Computed values

formula; space group; case; method; remark; result; measured
SrAlSiH; P3m1; on the lattice of SrAlGeH; DFT (r2SCAN); -; "elastic stiffness c33 69.56 GPa; elastic stiffness c44 41.01 GPa; VRH Poisson's ratio 0.179; polycrystalline longitudinal elastic wave velocity vl 5.998 km s⁻¹; transverse wave speed cT in a polycrystalline solid 3.750 km s⁻¹; elastic Debye temperature θD 457.6 K"; -
Bi₃Cu₂Au; P3̄m1; -; PET-OMat-S (machine-learned potential); without LO-TO splitting; highest phonon wavenumber at q = 0 (without LO–TO splitting) 195 1/cm; -
VInPb₂O₆; Pmm2; (001) plane strained biaxially by +1%; rev-vdW-DF2; -; "longest O bond length in the first coordination shell 2.361 Å; lattice strain Δd/d0 of the (001) planes -1.666 %"; -
hexagonal tungsten trioxide; P6/mmm; +0.5% axial strain in the [112̄0] direction; DFT-PBE; -; computed Eg^dir 1.341 eV; unstrained WO3 (P21/c): smallest direct gap 3.5 eV (direct optical gap, photoelectrochemical)